SevenNet-0 (machine-learned potential) run on PbF2 (space group R-3m, #166), O on the F site (OF), doped at 1 in 16, biaxially strained by -3% in the (111) plane finished: substitution energy = 2.69 eV
MACE-MPA-0 (machine-learned potential) run on KY2CuS4 (space group Cmcm, #63), Pb on the Cu site (PbCu), 1 out of 4 finished: substitution energy = 2.95 eV
DFT-PBEsol run on MoSSe (space group R3m, #160), Br on the S site (BrS), biaxially strained by -3% in the ordered crystal's own (0001) plane, 1 out of 12 (remark: doubtful: it includes the strain energy of another functional's geometry) finished: substitution energy = 1.40 eV
DFT-r2SCAN run on Rh2Sn (space group Pnma, #62), Ga on the Sn site (GaSn), 1 out of 8 (remark: doubtful: it includes the strain energy of another functional's geometry) finished: substitution energy = -0.25 eV
DFT-r2SCAN run on TiMo7N8 (space group P3m1, #156), C on the N site (CN) (site 2 of 4), 1 out of 16 finished: substitution energy = 1.02 eV
MACE-MPA-0 (machine-learned potential) run on TaNbCN (space group R3m, #160), Ti on the Nb site (TiNb), 1 out of 7 finished: substitution energy = -1.31 eV
DFT-PBE run on 1T-HfS2 (space group P-3m1), Cl substituting for S, under -3% of biaxial strain in the (0001) plane, 1 in 18 (remark: doubtful: it includes the strain energy of another functional's geometry) finished: substitution energy = -0.30 eV
MACE-MPA-0 (machine-learned potential) run on GaAl (space group R-3m, #166), Sn on the Al site (SnAl), 1 out of 16 finished: substitution energy = 0.42 eV